Calculated properties

1. HfZrO$_4$ in Pc, monoclinic, $\mathrm{Mg_{Hf}}$-$\mathrm{Ta_{Hf}}$ pair, polar orthorhombic phase, Hf and Zr in alternate (001) planes, charge -2, spin 1/2, about C1 symmetry, nucleus: O with 2 Zr at 2.11 to 2.18 Å, 1 Mg at 2.14 Å and 1 Ta at 2.19 Å, 2.19 Å from the atom with the most spin: PBEsol on HSE06 geometries isotropic part of the ¹⁷O hyperfine tensor 1.36 MHz, axial component of the ¹⁷O hyperfine tensor, (A∥ − A$_{iso}$)/2 -3.57 MHz, ¹⁷O quadrupole coupling constant 0.97 MHz, net spin within the atom's Voronoi cell 0.038 electrons
2. bare α-Al2O3(1-102), ordered monolayer of the amine C18H39N (R-NH2 → RNH2*, R = octadecyl), 4.11 molecules per nm², 1 per cell: rev-vdW-DF2 number of gauche defects in the tails 0 per cell, average number of molecule–surface bonds 1 per molecule, bond length between the molecule's anchoring N atom and the substrate Al 2.02 angstrom
3. bare Ru(0001) slab, C atom (bonded to H and 2 C, and to Ru of the surface; C-C 1.44 to 1.48 Å, C-surface Ru 2.17 Å; one of 2 alike) of intact adsorbed Mo(C6H6)2, adsorbate coverage of 0.99 per nm²: RPBE ΔSCF on r2SCAN+rVV10 geometries (remark: not checked against measurements; partly dissociated, with a bond stretched by over 18%; at best metastable, as a reacted form is lower) core-level C 1s binding-energy shift (relative to C bonded to H, 2 C and Mo in gaseous Mo(C6H6)2, after adding the adsorbate-free surface's work function) -1.17 eV
4. zinc-blende GaP in F-43m, Sn on P's site, charge 0, spin 1/2, about C1 symmetry, nucleus: P with 4 Ga at 2.33 to 2.37 Å, 3.97 Å from the atom with the most spin: HSE06 hybrid DFT net spin within the atom's Voronoi cell 0.034 electrons, integrated s spin density inside the atomic PAW sphere 0.001 electrons, atomic p spin population ρ$_p$ (PAW sphere) 0.018 electrons, d-orbital spin population in the atom's PAW sphere 0.002 electrons
5. MoSi$_2$ in I4/mmm, tetragonal, vacancy-mediated scandium diffusion, substituting for Mo, as a complex with a vacant Mo site: r2SCAN meta-GGA Bader charge of Sc in the lowest-energy configuration 1.35 e, local magnetic moment on Sc in the most stable configuration 0 μ_B, defect-induced volume change upon relaxation, lowest-energy state 3.9 Å³, shortest Sc-Si distance in the lowest-energy state 2.64 angstrom, shortest Sc-Mo distance in the lowest-energy state 3.17 angstrom
6. monoclinic HfO2 in P21/c, Sn on Hf's site next to interstitial Li, net spin 1 μB at charge 0 and 0 μB at charge -1, in a metastable form at charge 0: DD-r2SCAN (remark: one charge is never the lowest (negative U); such values missed their lab check) PL FWHM (0 K, electron capture, initial charge 0) 0.56 eV
7. gas-phase dissociative ionization e⁻ + Ag(MeCp) → Ag + MeCp⁺ + 2 e⁻: CCSD(T)//ωB97X-D3(BJ) (remark: not checked against measurements; a ground state's spin is unsure) thermochemical threshold at 0 K 9.59 eV
8. one N$_2$ molecule on a suspended 1H-MoS$_2$ monolayer with a MoS₆ vacancy (one Mo plus its six S neighbours), at the transition state for permeation: r2SCAN+rVV10 (remark: the gas bonds to the opening on its way, and may stay there; the molecule can also react with the sheet) guest-induced pore widening (mean lateral shift of the nearest atoms away from the guest) -0.04 angstrom, max. atomic displacement (sheet) 0.14 angstrom, E$_{def}$(sheet) 0.10 eV, total spin magnetic moment 6 μ_B
9. the Si vacancy on Si-terminated ThSi2-type LaSi2(101), ideal cut: r2SCAN + transition-state theory with r2SCAN vibrations (remark: this method missed its lab check on pure metals' adatoms; its lowest form is 2 × Si vacancy plus Si adatom; a lower path may exist; a lower form of the defect may exist; may not be converged with the cell's size; uses lower magnetic states in which it wasn't relaxed; another, rearranged cut of this plane is lower; this ideal face wouldn't be stable in equilibrium) log₁₀(D$_⊥$ / cm² s⁻¹) of the defect at 300 °C, perpendicular to [010] -20.8
10. elementary step Si$_3$H$_8$* → SiH$_3$SiHSiH$_3$* + H* on the Si termination of tetragonal WSi$_2$(112) at 6.4 nm⁻² Br precoverage, supercell area of 1.24 nm²: harmonic transition-state theory on rev-vdW-DF2 (remark: this method missed its lab check on clean surfaces' barriers; the surface itself rearranges; the layer has a lower arrangement that the search missed; the layer rearranges into a higher form than its reference, and a lower one may exist) log10 k$_{fwd}$ (s⁻¹) at 200 °C 0.8, log10 k$_{fwd}$ (s⁻¹) at 300 °C 2.6, log10 k$_{fwd}$ (s⁻¹) at 400 °C 3.9
11. Zn(C$_2$H$_5$)$_2$(a) → Zn(C$_2$H$_5$)(a) + C$_2$H$_5$(a) on iodine-precovered molybdenum (110) at 5.3 I nm⁻², supercell area of 1.12 nm²: rev-vdW-DF2 length of the breaking Zn-C bond in the transition state 2.57 angstrom, imaginary frequency of the transition state (magnitude, rigid slab) 77 cm^-1, net Bader charge of the adsorbate at the transition state -0.40 e, zero-point energy contribution to the forward activation barrier -0.01 eV
12. single Ti atom adsorbed at a close-packed step of Ir(100): DFT (PBEsol) (remark: the same calculation in r2SCAN+rVV10 missed its lab check on metal adatoms) ΔE$_{ads}$ at the bottom of the step, from the free atom (negative for exothermic adsorption) -8.452 eV
13. an O vacancy near the interface of orthorhombic HfO2(100) on amorphous SiO2, 1.8 Å into the orthorhombic HfO2 from interface 1, total charge 0, reaction: the O vacancy + H2 → 2 H on its cations: HISS (remark: one path at one site in one model; an end point may not be fully relaxed; more than one step, with one saddle converged; not checked against measurements) E$_{TS}$ − E(site⁰) − E(H$_2$, gas) 0.65 eV
14. monoclinic ZrO$_2$ in P2$_1$/c, monoclinic, $\mathrm{Ni_{Zr}}$ center, total magnetization (μB): 1 for q = -1, 2 for q = -2: HSE06 + one-dimensional multiphonon theory (remark: the host also self-traps holes; from an extrapolated curve; near or past the s-wave limit, so it only shows fast capture; depends on where the coupling is taken; such values missed their lab check badly, and real capture can be far faster) direct multiphonon-emission cross section for valence-band hole capture at room temperature, q = -2 3e-14 cm², direct multiphonon-emission cross section for valence-band hole capture at 150 K, q = -2 5.1e-14 cm², direct multiphonon-emission cross section for valence-band hole capture at 450 K, q = -2 2.3e-14 cm², direct multiphonon hole capture coefficient at room temperature for the defect in charge state -2 1.9e-07 cm³/s, local Arrhenius activation energy of the cross-section for capturing a hole at charge -2, near 300 K -0.02 eV
15. gaseous MoF3(NH2), name: amidotrifluoromolybdenum: G0W0@ωB97X-D3(BJ)//ωB97X-D3(BJ) (remark: not checked against measurements) electron binding energy of occupied level 1, numbered downward from the highest with degenerate levels taken together 8.8 eV, electron binding energy of occupied level 2, numbered downward from the highest with degenerate levels taken together 9.5 eV, electron binding energy of occupied level 3, numbered downward from the highest with degenerate levels taken together 11.2 eV, electron binding energy of occupied level 4, numbered downward from the highest with degenerate levels taken together 11.6 eV, electron binding energy of occupied level 5, numbered downward from the highest with degenerate levels taken together 14.2 eV, electron binding energy of occupied level 6, numbered downward from the highest with degenerate levels taken together 14.5 eV
16. pristine NiSi(010) in the Pnma setting with b as the smallest lattice parameter, Si atom (in C3H9Si; bonded to 3 C, and to Si of the surface) of reacted SiMe3(NHSiMe3) (split into C3H9Si (on Si) and C3H10NSi (on Si)), adsorbate coverage of 0.44 per nm²: PBEsol ΔSCF on r2SCAN+rVV10 geometries (remark: its lab check passed, but had no case like this; the thin slab distorts; the surface is metastable, as it has a lower form; other products may be lower) E$_B$(Si 2p3/2) (E$_F$ = 0, calibrated to one experimental line) 99.65 eV, XPS chemical shift of Si 2p3/2 from the substrate component -0.12 eV
17. amorphous GaZnO_x (Ga/Zn = 1/1), Zn atom (bonded to 4 O; 3.53 Å from the defect) at interstitial H (charge +1; as a hydroxyl; nearest metals Ga at 2.4 Å, Ga at 2.5 Å, Ga at 2.6 Å, Zn at 2.9 Å and Zn at 3.1 Å): HSE06 on r2SCAN geometries (remark: such values missed their lab check; a learned potential made the glass; includes a lasting rearrangement of the glass) ⁶⁷Zn quadrupole coupling C_Q (eQV_zz/h) 22.7 MHz
18. reaction SiH3CH3* → CH3* + SiH3* on Si-terminated IrSi(011) (axes b < a < c) precovered with 5.1 F per nm², supercell area of 1.57 nm²: RPBE//rev-vdW-DF2 (remark: not checked against measurements; it may split as it lands) ΔE$_{rxn}$ (species adsorbed separately) -0.25 eV
19. wurtzite GaN, $\mathrm{Mn_{Ga}}$-$\mathrm{V_{N}}$ pair, charge +2, spin 3/2, about Cs symmetry, nucleus: Ga with 4 N at 1.93 to 1.98 Å, 3.08 Å from the atom with the most spin, mean of 2 alike: HSE06 hybrid DFT (remark: may be spin-contaminated) ⁶⁹Ga quadrupolar coupling constant C$_Q$ 10.7 MHz, quadrupole asymmetry parameter 0.50, net spin within the atom's Voronoi cell 0.008 electrons, integrated s spin density inside the atomic PAW sphere 0.003 electrons, atomic p spin population ρ$_p$ (PAW sphere) 0.005 electrons, d-orbital spin population in the atom's PAW sphere 0.001 electrons
20. C substituting for Si at the metastable form of the coincidence interface of Si-terminated NiSi2(111) with O-terminated α-quartz SiO2(0001), one solute per 0.88 nm² of interface, lattice-matched at 7:4 surface cells with a 19.1° twist, mismatch strain of 2.4% and 2.4% taken up by SiO$_2$: RPBE (remark: the same calculation in r2SCAN missed its lab check; an idealized interface, with no sites tried inside the SiO2; the partner has distorted; the clean interface may be only metastable; a lower, rearranged form isn't counted; may depend strongly on the coverage; the conductor would break within itself first; the fracture surfaces are metastable; the bare oxygen-rich face may have a lower form) Rice-Wang change in work of separation per solute atom, solute on the NiSi$_2$ fracture surface (negative if embrittling) -0.54 eV
21. amorphous GaZnO_x (Ga/Zn = 5/1), O atom (bonded to 2 Ga and 1 Zn; 3.58 Å from the defect) at an O vacancy (charge +2; the missing O was bonded to 3 Ga; nearest metals Ga at 2.2 Å, Ga at 2.4 Å, Ga at 2.5 Å, Ga at 2.5 Å and Ga at 2.8 Å): r2SCAN meta-GGA (remark: such values missed their lab check; a learned potential made the glass; includes a lasting rearrangement of the glass) electric quadrupole coupling constant C_Q of the O-17 nucleus -4.41 MHz, η (EFG) 0.53
22. B migration in bulk Rh: DFT (PBEsol) (remark: the same calculation in r2SCAN missed its lab check) interstitial B migration barrier 2.31 eV
23. tetragonal SrTiO$_3$ in I4/mcm, tetragonal, $\mathrm{Rh_{Ti}}$ center, total magnetization (μB): 1 for q = 0, 0 for q = -1: r2SCAN meta-GGA (remark: depends on the cell's size; may include a distortion of the host itself; such energies were too low in their lab check) E$_{em}$^vert (e⁻ capture, initial q = 0) 0.80 eV, vertical photoionization energy for electron emission from charge state -1 2.18 eV, vertical luminescence energy for valence-band hole capture, initial defect charge -1 0.13 eV, vertical photoionisation energy for hole release from charge state 0 1.51 eV
24. bare Ge(100), with buckled dimers (p(2×2)), one impact of a neutral 15 eV Ar atom, incident along the normal, aimed at a point 0.1 Å from the middle of the widest gap between the top atoms, on a line that passes 1.88 Å from Ge 1.6 Å below the top and 0.26 Å from Ge 3.0 Å below the top, slab at 0 K, depths below the host's highest atom, negative above it: r2SCAN molecular dynamics (remark: one trajectory, not a mean) projectile depth at 49.8 fs 1.30 angstrom, projectile depth at 67.3 fs 1.25 angstrom, projectile depth at 106.3 fs 0.19 angstrom, projectile depth at 124.3 fs -0.37 angstrom, projectile depth at 142.3 fs -0.94 angstrom, projectile depth at 178.3 fs -2.10 angstrom